Calculated properties

Pd2In2Al in P-3m1 by r²SCAN -> electrons per atom (filled shells, Al 3p) 2.0, band centre from the Fermi level (filled shells, Al 3p) -3.82 eV